formula  space group  system  method  result
ZnTe  P6422  -  AM05  relative energy vs. the sphalerite-type polymorph 143.3 meV atom⁻¹
Hf3Ti2MoN6  Pm  -1.6% equibiaxial strain in (010)  revTPSS  DOS within ~0.4 eV of E_F 0.379 states/eV per atom